Relaxed structures from a DFT study of interstitial Na at the C core of the Frank partial of vacancy type in SiC (P63mc)

They can include metastable forms and reference structures, such as a clean host or a free molecule. Learned potentials proposed many of the starting structures, and made any amorphous part.

The defect in the dipole's cell (C360NaSi360, charge +2, net moment 1 μB), relaxed in r2SCAN:
721
Lattice="15.9459 -19.0004 0.0069 16.0182 19.0004 0.1043 0 0 12.3107" pbc="T T T"
Si 17.69 -13.528 0.026
C 17.713 -11.616 0.034
Si 12.591 -3.357 0.037
C 3.538 2.286 0.019
C 5.336 4.972 0.042
Si 21.258 -10.849 0.052
C 21.258 -8.973 0.051
C 19.493 -6.535 0.053
Si 21.248 -5.856 0.06
C 16.056 -4.063 0.056
C 21.267 -3.993 0.073
Si 17.818 -3.437 0.072
C 17.896 -1.565 0.1
C 12.764 -1.533 0.07
Si 11.08 -0.882 0.061
Si 16.162 -0.94 0.088
Si 21.369 -0.912 0.122
C 11.157 0.913 0.078
C 16.134 0.925 0.11
Si 9.389 1.104 0.095
Si 14.403 1.544 0.091
C 8.988 2.894 0.073
Si 5.318 3.059 0.054
C 14.288 3.403 0.084
C 19.486 3.419 0.117
Si 10.748 3.762 0.075
Si 21.243 3.985 0.123
Si 16.031 4.054 0.095
C 10.688 5.609 0.07
Si 7.097 5.787 0.059
C 21.27 5.845 0.094
C 16.007 5.927 0.087
Si 12.462 6.378 0.076
Si 17.769 6.569 0.092
C 7.123 7.68 0.054
C 12.471 8.253 0.07
Si 10.664 8.687 0.063
Si 19.539 1.55 0.173
C 21.273 0.916 0.267
C 7.522 -0.22 0.916
C 25.26 0.46 1.347
C 16.752 -16.738 1.534
C 13.225 -14.04 1.522
Si 15.019 -13.482 1.543
C 9.73 -11.113 1.519
Si 13.286 -10.831 1.541
C 13.278 -8.941 1.545
C 7.95 -8.411 1.5
Si 11.531 -8.171 1.527
C 11.55 -6.291 1.526
C 6.19 -5.67 1.506
Si 7.996 -5.227 1.498
C 8.024 -3.269 1.485
Si 9.862 -3.022 1.535
C 2.658 -2.879 1.503
Si 4.496 -2.267 1.509
Si 24.236 -1.103 1.53
C 4.401 -0.297 1.523
C 8.871 -0.036 1.542
Si 0.736 0.338 1.506
Si 27.179 0.528 1.496
C 18.596 -14.166 1.569
Si 20.369 -13.442 1.588
C 15.042 -11.567 1.555
C 20.39 -11.538 1.591
Si 18.597 -10.966 1.578
C 18.602 -9.077 1.58
C 23.931 -8.737 1.595
Si 16.835 -8.449 1.569
Si 22.126 -8.289 1.593
C 16.859 -6.564 1.578
C 22.129 -6.426 1.598
Si 13.367 -5.851 1.555
Si 18.624 -5.93 1.592
Si 23.877 -5.704 1.592
C 18.664 -4.06 1.609
C 13.434 -4.002 1.572
C 23.855 -3.885 1.587
Si 15.216 -3.427 1.595
Si 20.413 -3.4 1.618
Si 25.508 -2.974 1.588
C 29.115 -2.935 1.58
C 15.318 -1.563 1.624
C 10.036 -1.182 1.572
Si 13.602 -0.929 1.614
Si 18.748 -0.937 1.648
C 30.867 -0.303 1.587
C 13.599 0.915 1.639
Si 11.874 1.501 1.636
C 6.249 2.511 1.576
C 27.356 2.516 1.58
Si 2.617 2.918 1.551
Si 29.173 3.026 1.607
C 11.678 3.312 1.619
Si 8.015 3.354 1.604
C 16.889 3.435 1.639
Si 23.87 3.792 1.571
Si 13.414 3.988 1.625
C 8.016 5.244 1.599
C 23.927 5.638 1.587
C 13.369 5.837 1.617
C 18.636 5.929 1.634
Si 25.748 5.991 1.607
Si 9.774 6.108 1.607
Si 15.126 6.535 1.624
Si 20.411 6.502 1.63
C 9.798 7.985 1.602
Si 7.984 8.392 1.595
C 15.125 8.421 1.616
C 20.416 8.385 1.618
Si 23.993 8.701 1.607
Si 13.333 8.941 1.609
Si 18.657 9.076 1.619
C 13.325 10.84 1.599
C 18.65 10.98 1.611
Si 11.517 11.3 1.593
Si 22.217 11.405 1.613
Si 16.867 11.636 1.606
C 11.505 13.214 1.586
C 16.859 13.563 1.598
Si 13.225 14.087 1.585
Si 18.657 14.185 1.606
Si 14.969 16.756 1.586
C 20.505 -1.541 1.653
C 18.697 0.926 1.699
Si 16.962 1.559 1.66
C 22.085 3.356 1.667
Si 18.637 4.053 1.651
Si 6.091 0.596 1.76
Si 22.164 1.512 1.847
Si 24.475 1.271 2.831
C 14.026 -16.691 3.043
Si 8.869 -7.903 3.032
C 8.875 -6.019 3.01
Si 5.34 -4.956 3.047
C 1.664 -0.312 3.048
Si 15.848 -16.086 3.07
C 15.901 -14.164 3.085
Si 17.693 -13.531 3.106
Si 12.375 -13.305 3.061
C 17.714 -11.619 3.113
C 12.385 -11.395 3.075
Si 15.939 -10.963 3.098
Si 21.26 -10.856 3.134
Si 10.641 -10.593 3.06
C 15.944 -9.072 3.103
C 21.259 -8.977 3.131
C 10.617 -8.707 3.061
Si 14.19 -8.376 3.089
Si 19.479 -8.419 3.123
Si 24.806 -8.033 3.135
C 14.218 -6.5 3.095
C 19.493 -6.536 3.131
C 24.811 -6.165 3.131
Si 16.002 -5.933 3.116
Si 21.248 -5.856 3.138
Si 10.697 -5.616 3.057
Si 26.531 -5.266 3.131
C 16.056 -4.064 3.134
C 10.759 -3.748 3.064
Si 12.595 -3.364 3.106
Si 23.003 -3.312 3.124
C 26.503 -3.338 3.126
C 5.395 -2.978 3.058
Si 28.162 -2.334 3.113
C 12.74 -1.535 3.139
C 23.165 -1.416 3.098
Si 11.043 -0.903 3.128
C 28.054 -0.273 3.063
Si 3.46 0.335 3.066
Si 29.941 0.357 3.117
Si 9.229 0.989 3.117
C 3.547 2.279 3.094
C 8.96 2.844 3.137
Si 5.328 3.064 3.121
C 24.689 3.088 3.092
Si 26.534 3.317 3.124
C 5.343 4.966 3.13
C 26.595 5.238 3.146
C 10.679 5.596 3.146
Si 7.105 5.78 3.139
Si 23.069 6.316 3.135
C 7.125 7.674 3.135
C 12.469 8.249 3.148
C 23.075 8.189 3.144
Si 10.663 8.685 3.141
C 10.669 10.564 3.133
C 21.311 10.836 3.147
C 15.981 10.982 3.144
Si 14.181 11.552 3.137
Si 19.549 11.584 3.149
C 14.157 13.494 3.127
C 19.551 13.515 3.146
Si 15.937 14.188 3.133
C 15.909 16.119 3.128
Si 17.724 16.758 3.139
C 21.266 -3.993 3.151
Si 17.817 -3.437 3.151
Si 7.266 -2.582 3.177
C 17.895 -1.565 3.181
Si 16.161 -0.94 3.17
Si 21.368 -0.912 3.2
C 11.044 0.89 3.154
C 16.133 0.925 3.197
Si 14.402 1.543 3.181
C 14.288 3.402 3.168
C 19.486 3.419 3.195
Si 10.725 3.739 3.15
Si 21.243 3.985 3.2
Si 16.03 4.053 3.176
C 21.27 5.845 3.171
C 16.006 5.926 3.166
Si 12.456 6.372 3.153
Si 17.768 6.568 3.169
C 17.769 8.462 3.158
Si 21.322 8.942 3.153
Si 15.994 9.077 3.154
C 21.273 0.916 3.345
Si 19.539 1.55 3.252
Si 6.155 0.467 4.063
C 7.477 -0.923 4.433
C 25.261 0.46 4.425
C 8.117 -3.581 4.523
C 16.762 -16.741 4.614
C 18.601 -14.174 4.649
C 13.225 -14.041 4.6
Si 15.019 -13.484 4.621
C 15.042 -11.569 4.633
C 9.732 -11.116 4.597
Si 13.287 -10.834 4.618
C 13.279 -8.944 4.623
Si 16.837 -8.451 4.647
C 7.955 -8.418 4.58
Si 11.531 -8.18 4.604
C 11.551 -6.299 4.603
Si 13.368 -5.855 4.632
C 6.187 -5.713 4.583
Si 8.033 -5.404 4.56
C 13.433 -4.004 4.649
Si 9.904 -3.117 4.613
C 2.634 -2.895 4.579
Si 4.451 -2.306 4.566
Si 24.236 -1.103 4.607
C 4.43 -0.321 4.586
C 8.815 -0.264 4.637
Si 0.755 0.336 4.589
Si 27.18 0.528 4.574
C 6.296 2.374 4.639
Si 2.628 2.91 4.632
Si 23.87 3.792 4.649
Si 20.38 -13.465 4.678
C 20.394 -11.554 4.674
Si 18.601 -10.973 4.657
C 18.604 -9.081 4.658
C 23.932 -8.74 4.674
Si 22.127 -8.291 4.671
C 16.859 -6.566 4.656
C 22.13 -6.428 4.676
Si 18.625 -5.931 4.67
Si 23.877 -5.704 4.67
C 18.664 -4.061 4.687
C 23.856 -3.886 4.665
Si 15.214 -3.428 4.672
Si 20.412 -3.4 4.696
Si 25.508 -2.974 4.665
C 29.117 -2.934 4.658
C 15.303 -1.562 4.7
C 20.504 -1.541 4.732
C 10.037 -1.27 4.667
Si 13.582 -0.934 4.688
Si 18.748 -0.937 4.726
C 30.879 -0.304 4.668
C 13.556 0.911 4.71
Si 11.812 1.482 4.699
Si 16.963 1.559 4.74
C 27.357 2.516 4.658
Si 29.173 3.026 4.684
Si 8.016 3.314 4.67
C 11.659 3.298 4.696
C 16.89 3.435 4.718
C 22.085 3.357 4.744
Si 13.401 3.98 4.701
Si 18.638 4.053 4.729
C 8.019 5.217 4.676
C 23.927 5.637 4.665
C 13.362 5.83 4.695
C 18.635 5.929 4.711
Si 25.748 5.988 4.685
Si 9.771 6.098 4.683
Si 15.122 6.532 4.701
Si 20.411 6.501 4.707
C 9.798 7.979 4.68
Si 7.985 8.386 4.674
C 15.123 8.419 4.693
C 20.417 8.384 4.695
Si 23.994 8.694 4.686
Si 13.331 8.939 4.686
Si 18.657 9.072 4.695
C 13.325 10.839 4.677
C 18.649 10.975 4.688
Si 11.518 11.299 4.671
Si 22.204 11.377 4.69
Si 16.864 11.631 4.683
C 11.506 13.214 4.663
C 16.853 13.557 4.675
Si 13.225 14.087 4.663
Si 18.648 14.171 4.681
Si 14.972 16.756 4.664
C 18.698 0.927 4.779
Si 22.166 1.512 4.923
Si 24.476 1.271 5.907
Si 7.288 -2.816 5.952
C 14.027 -16.691 6.12
Si 15.85 -16.087 6.147
Si 12.375 -13.307 6.139
Si 10.643 -10.598 6.14
C 10.622 -8.714 6.143
Si 8.872 -7.925 6.128
C 8.883 -6.053 6.116
Si 10.704 -5.641 6.147
Si 5.327 -4.994 6.122
C 5.38 -3.009 6.114
C 1.705 -0.314 6.135
C 28.055 -0.273 6.139
C 15.901 -14.165 6.161
Si 17.693 -13.535 6.182
C 17.713 -11.622 6.19
C 12.386 -11.397 6.154
Si 15.939 -10.965 6.176
Si 21.264 -10.86 6.209
C 15.945 -9.073 6.181
C 21.262 -8.98 6.207
Si 14.19 -8.377 6.167
Si 19.481 -8.422 6.2
Si 24.807 -8.034 6.211
C 14.217 -6.501 6.175
C 19.494 -6.538 6.208
C 24.811 -6.165 6.208
Si 16.001 -5.934 6.194
Si 21.249 -5.857 6.215
Si 26.531 -5.266 6.208
C 16.053 -4.064 6.212
C 21.267 -3.994 6.228
C 10.771 -3.778 6.159
Si 12.601 -3.375 6.191
Si 17.815 -3.437 6.228
Si 23.003 -3.312 6.202
C 26.503 -3.338 6.203
Si 28.162 -2.334 6.19
C 12.734 -1.544 6.225
C 23.166 -1.417 6.175
Si 11.037 -0.925 6.209
Si 16.153 -0.94 6.245
Si 3.518 0.354 6.163
Si 29.942 0.357 6.193
C 10.998 0.867 6.233
Si 9.185 0.954 6.221
Si 14.382 1.54 6.249
C 3.561 2.267 6.177
C 8.939 2.818 6.226
Si 5.367 2.945 6.204
C 24.689 3.088 6.17
Si 26.534 3.317 6.202
C 14.282 3.399 6.241
Si 10.715 3.732 6.228
C 5.365 4.897 6.205
C 26.595 5.237 6.224
C 10.674 5.589 6.225
Si 7.109 5.755 6.214
C 21.27 5.845 6.249
C 16.003 5.925 6.242
Si 23.07 6.315 6.215
Si 12.452 6.369 6.231
Si 17.767 6.567 6.247
C 7.126 7.659 6.211
C 12.468 8.246 6.226
C 23.076 8.187 6.225
C 17.769 8.461 6.237
Si 10.662 8.682 6.218
Si 21.321 8.936 6.235
Si 15.993 9.075 6.231
C 10.67 10.562 6.21
C 21.308 10.827 6.232
C 15.981 10.98 6.223
Si 14.181 11.551 6.215
Si 19.543 11.573 6.228
C 14.158 13.494 6.205
C 19.54 13.502 6.223
Si 15.937 14.188 6.212
C 15.911 16.121 6.208
Si 17.728 16.757 6.221
C 17.89 -1.565 6.257
Si 21.37 -0.912 6.277
Na 6.147 -0.584 6.257
C 16.12 0.925 6.269
Si 19.543 1.55 6.328
C 19.488 3.42 6.272
Si 21.244 3.985 6.278
Si 16.027 4.052 6.251
C 21.277 0.916 6.422
C 25.261 0.46 7.502
Si 8.017 -5.344 7.63
C 8.076 -3.465 7.563
C 16.762 -16.742 7.688
C 18.601 -14.176 7.723
C 13.225 -14.041 7.678
Si 15.019 -13.484 7.698
Si 20.382 -13.473 7.737
C 15.041 -11.569 7.71
C 20.395 -11.559 7.741
C 9.731 -11.116 7.677
Si 18.601 -10.975 7.73
Si 13.287 -10.834 7.696
C 18.605 -9.083 7.735
C 13.28 -8.945 7.702
C 23.932 -8.741 7.749
Si 16.837 -8.452 7.724
C 7.952 -8.423 7.667
Si 22.127 -8.291 7.747
Si 11.533 -8.18 7.688
C 16.859 -6.566 7.734
C 11.553 -6.301 7.694
Si 13.369 -5.856 7.715
Si 18.625 -5.931 7.747
C 6.187 -5.704 7.662
Si 23.877 -5.704 7.747
C 13.434 -4.005 7.735
C 23.856 -3.886 7.742
Si 9.894 -3.118 7.691
Si 25.508 -2.974 7.743
C 2.638 -2.895 7.657
C 29.116 -2.934 7.735
Si 4.456 -2.319 7.696
Si 24.236 -1.103 7.684
C 30.878 -0.304 7.74
Si 0.752 0.336 7.663
Si 27.18 0.528 7.65
C 27.357 2.516 7.735
Si 2.63 2.909 7.711
Si 23.87 3.793 7.727
C 23.927 5.638 7.744
Si 7.985 8.385 7.748
Si 11.518 11.299 7.748
C 11.506 13.214 7.741
Si 13.225 14.087 7.74
Si 14.97 16.756 7.741
C 22.13 -6.427 7.753
C 18.664 -4.061 7.764
Si 15.214 -3.428 7.753
Si 20.412 -3.4 7.772
C 15.301 -1.561 7.779
C 20.505 -1.542 7.807
C 10.023 -1.273 7.757
Si 13.579 -0.934 7.768
Si 18.748 -0.937 7.801
C 4.446 -0.317 7.772
C 8.806 -0.327 7.773
C 13.544 0.911 7.782
Si 11.797 1.481 7.771
Si 16.965 1.56 7.809
C 6.298 2.376 7.797
Si 29.173 3.026 7.761
Si 8.019 3.311 7.774
C 11.655 3.296 7.768
C 16.891 3.435 7.792
C 22.085 3.357 7.822
Si 13.4 3.979 7.775
Si 18.638 4.053 7.805
C 8.021 5.212 7.76
C 13.361 5.83 7.772
C 18.635 5.928 7.789
Si 25.749 5.989 7.764
Si 9.771 6.098 7.762
Si 15.121 6.531 7.778
Si 20.411 6.5 7.787
C 9.798 7.978 7.757
C 15.123 8.418 7.771
C 20.417 8.383 7.777
Si 23.993 8.692 7.77
Si 13.331 8.939 7.764
Si 18.657 9.071 7.775
C 13.325 10.838 7.754
C 18.648 10.974 7.769
Si 22.209 11.38 7.771
Si 16.864 11.63 7.762
C 16.853 13.557 7.754
Si 18.648 14.168 7.761
C 18.699 0.927 7.851
Si 22.167 1.513 8.002
C 7.533 -0.754 8.231
Si 6.134 0.525 8.409
Si 7.254 -2.609 9.016
Si 24.476 1.271 8.985
C 14.026 -16.691 9.196
Si 15.848 -16.086 9.223
C 15.901 -14.164 9.237
Si 12.374 -13.305 9.216
C 12.384 -11.394 9.232
Si 10.639 -10.591 9.218
C 10.614 -8.703 9.223
Si 14.19 -8.377 9.246
Si 8.865 -7.896 9.205
C 8.867 -6.003 9.191
Si 10.696 -5.62 9.23
Si 5.337 -4.965 9.202
C 10.755 -3.754 9.246
C 5.392 -2.985 9.195
C 1.66 -0.314 9.213
C 28.054 -0.273 9.216
C 24.69 3.088 9.247
Si 17.692 -13.532 9.257
C 17.714 -11.619 9.265
Si 15.939 -10.963 9.252
Si 21.261 -10.857 9.282
C 15.944 -9.072 9.259
C 21.26 -8.978 9.282
Si 19.48 -8.42 9.277
Si 24.806 -8.033 9.288
C 14.217 -6.501 9.255
C 19.494 -6.537 9.285
C 24.811 -6.165 9.285
Si 16.001 -5.933 9.272
Si 21.249 -5.856 9.292
Si 26.531 -5.266 9.286
C 16.055 -4.064 9.29
C 21.267 -3.993 9.305
Si 12.592 -3.367 9.271
Si 17.817 -3.437 9.305
Si 23.003 -3.312 9.279
C 26.503 -3.338 9.281
Si 28.162 -2.334 9.268
C 17.894 -1.565 9.332
C 12.728 -1.536 9.305
C 23.166 -1.416 9.252
Si 11.029 -0.915 9.308
Si 16.16 -0.94 9.319
Si 3.452 0.331 9.27
Si 29.94 0.357 9.269
C 11.011 0.879 9.322
C 16.132 0.925 9.337
Si 14.4 1.543 9.312
C 3.548 2.274 9.261
C 8.95 2.838 9.323
Si 5.333 3.044 9.312
Si 26.535 3.318 9.28
C 14.288 3.401 9.313
C 19.486 3.42 9.35
Si 10.73 3.742 9.308
Si 16.03 4.054 9.326
C 5.348 4.95 9.284
C 26.595 5.238 9.302
C 10.677 5.596 9.304
Si 7.106 5.775 9.291
C 21.27 5.845 9.328
C 16.005 5.926 9.319
Si 23.069 6.316 9.295
Si 12.456 6.372 9.309
Si 17.768 6.568 9.324
C 7.125 7.67 9.286
C 12.468 8.249 9.304
C 23.075 8.189 9.308
C 17.769 8.462 9.315
Si 10.663 8.685 9.295
Si 21.322 8.942 9.315
Si 15.993 9.076 9.309
C 10.669 10.563 9.287
C 21.31 10.836 9.312
C 15.981 10.981 9.301
Si 14.18 11.551 9.293
Si 19.548 11.581 9.307
C 14.157 13.493 9.283
C 19.548 13.513 9.301
Si 15.935 14.187 9.291
C 15.906 16.118 9.285
Si 17.718 16.756 9.303
Si 21.369 -0.912 9.354
Si 19.541 1.55 9.405
Si 21.243 3.985 9.356
C 21.275 0.916 9.499
Si 9.209 1.002 9.459
C 8.046 -3.356 10.637
C 25.26 0.46 10.579
C 7.953 -8.403 10.744
C 6.188 -5.679 10.74
Si 8.002 -5.265 10.705
C 2.641 -2.889 10.731
Si 4.465 -2.282 10.75
Si 0.735 0.337 10.747
Si 27.179 0.528 10.728
C 16.752 -16.739 10.766
C 18.595 -14.166 10.8
C 13.225 -14.04 10.755
Si 15.019 -13.482 10.775
Si 20.368 -13.441 10.821
C 15.041 -11.567 10.788
C 20.389 -11.538 10.818
C 9.73 -11.112 10.754
Si 18.597 -10.966 10.808
Si 13.285 -10.831 10.774
C 18.602 -9.077 10.812
C 13.276 -8.941 10.78
C 23.931 -8.737 10.827
Si 16.836 -8.449 10.802
Si 22.126 -8.289 10.824
Si 11.528 -8.171 10.766
C 16.86 -6.564 10.811
C 22.129 -6.426 10.83
C 11.545 -6.29 10.772
Si 13.365 -5.851 10.793
Si 18.625 -5.93 10.825
Si 23.877 -5.704 10.824
C 18.665 -4.06 10.841
C 13.43 -4.001 10.811
C 23.855 -3.885 10.82
Si 15.214 -3.427 10.829
Si 9.872 -3.049 10.775
Si 25.508 -2.974 10.82
C 29.115 -2.935 10.813
Si 24.236 -1.103 10.762
Si 13.597 -0.931 10.841
C 4.375 -0.323 10.811
C 30.867 -0.304 10.82
Si 6.116 0.474 10.751
C 13.594 0.913 10.844
Si 11.87 1.501 10.84
C 27.357 2.516 10.812
Si 2.615 2.918 10.791
Si 29.173 3.026 10.839
C 11.677 3.311 10.84
Si 23.871 3.792 10.805
C 8.014 5.238 10.835
C 23.928 5.637 10.822
C 13.369 5.836 10.849
Si 25.748 5.991 10.842
Si 9.774 6.107 10.841
C 9.797 7.984 10.835
Si 7.984 8.391 10.826
C 15.125 8.421 10.849
Si 23.994 8.704 10.847
Si 13.332 8.941 10.841
C 13.325 10.84 10.832
C 18.65 10.979 10.846
Si 11.517 11.3 10.826
Si 22.213 11.401 10.848
Si 16.865 11.634 10.839
C 11.505 13.214 10.819
C 16.855 13.56 10.831
Si 13.225 14.087 10.819
Si 18.651 14.178 10.839
Si 14.969 16.756 10.821
Si 20.413 -3.4 10.85
C 15.314 -1.563 10.851
C 20.505 -1.541 10.885
C 10.032 -1.208 10.863
Si 18.749 -0.937 10.878
C 18.698 0.927 10.929
Si 16.963 1.56 10.887
C 6.272 2.443 10.871
Si 8.01 3.348 10.858
C 16.89 3.435 10.869
C 22.085 3.357 10.9
Si 13.415 3.988 10.851
Si 18.638 4.053 10.883
C 18.636 5.929 10.866
Si 15.126 6.535 10.856
Si 20.411 6.502 10.864
C 20.416 8.386 10.855
Si 18.657 9.075 10.853
C 8.852 -0.118 11.016
Si 22.165 1.512 11.08
C 7.482 -0.565 11.719
Si 7.224 -2.542 12.144
Si 24.475 1.27 12.063
C 14.023 -16.691 12.275
Si 15.845 -16.084 12.302
C 15.899 -14.162 12.316
Si 12.374 -13.303 12.294
C 12.383 -11.391 12.309
Si 15.938 -10.962 12.331
Si 10.636 -10.585 12.295
C 15.944 -9.07 12.336
C 10.608 -8.693 12.299
Si 14.19 -8.375 12.322
Si 8.858 -7.867 12.282
C 14.218 -6.499 12.33
C 8.852 -5.954 12.27
Si 16.002 -5.932 12.349
Si 10.689 -5.596 12.304
Si 5.336 -4.943 12.278
C 10.744 -3.73 12.318
C 5.381 -2.969 12.268
Si 28.16 -2.335 12.345
C 23.165 -1.416 12.331
C 1.663 -0.306 12.287
C 28.051 -0.273 12.295
Si 3.471 0.346 12.322
Si 29.934 0.357 12.349
C 24.69 3.087 12.325
Si 19.478 -8.417 12.355
Si 24.806 -8.032 12.367
C 24.81 -6.164 12.363
Si 26.53 -5.266 12.363
Si 23.003 -3.312 12.357
C 26.502 -3.338 12.359
Si 26.535 3.318 12.357
C 26.595 5.238 12.379
Si 23.069 6.317 12.37
C 23.073 8.19 12.38
C 17.769 8.463 12.392
Si 21.322 8.948 12.39
Si 15.994 9.078 12.387
C 10.669 10.565 12.365
C 21.313 10.845 12.387
C 15.982 10.983 12.379
Si 14.181 11.552 12.37
Si 19.549 11.588 12.384
C 14.158 13.494 12.36
C 19.55 13.519 12.378
Si 15.938 14.19 12.368
C 15.911 16.121 12.363
Si 17.729 16.764 12.379
